Calculated properties

According to PBE+D3(BJ), a neutral missing selenium atom (v_Se) (site 1 of 2) in ε-indium(II) selenide (supercell of 32 atoms) has a mean radial displacement of the defect's first coordination shell (positive outward) of -0.277 angstrom and a max. displacement of host atoms of 0.280 angstrom.
At the r2SCAN meta-GGA level, TiTaGe₂Si₂ (#5) shows a V/N of 15.1 A^3/atom.
According to HSE06+D4, SrCaSbI (P4/mmm) has a calculated electronic band gap of 0.23 eV.
According to DFT (PBEsol), the (100) surface of β-Sn (I41/amd) (5.9 Å film) has a work function Φ of 4.00 eV. As measured, the (100) surface of Sn (I41/amd) has a work function of 4.4 eV ((100) face).
At the DFT (PBE) level, the (100) surface of Ru₂PSb (#31) (7.9 Å thick) shows an average nearest-neighbor distance ⟨d_NN⟩ of 2.405 angstrom, a separation of the film's two opposite outermost atomic planes of 7.096 angstrom and a smallest interatomic separation of 2.240 angstrom.
According to PET-OMAD-S (machine-learned potential), HgPb₂Sn (#8) (remark: doubtful) has a K_0 of 44 GPa.
At the PET-OMat-S (machine-learned potential) level, Ga₂AlSb₃ (#44) shows a V/N of 30.1 A^3/atom.
According to PBE+D3(BJ), an atomically thin sheet of ZrAsBr (#156) (2L) has an average nearest-neighbor distance ⟨d_NN⟩ of 2.690 angstrom, a separation of the outermost nuclei along the surface normal of 9.531 angstrom and an avg. interlayer spacing of 6.245 angstrom.